Computed values

Q: What does r2SCAN+rVV10 on rescaled rev-vdW-DF2 geometries give for Pd in place of one Ru atom in the top plane of the Ru(10-11) surface (remark: the same calculation in rev-vdW-DF2 missed its lab check on pure metals)?
A: The ΔE_sub (Pd from Pd(s), Ru to Ru(s)) is -0.50 eV and the segregation energy relative to the equivalent site 4.4 Å below the surface (negative if this site is favored) is -1.05 eV.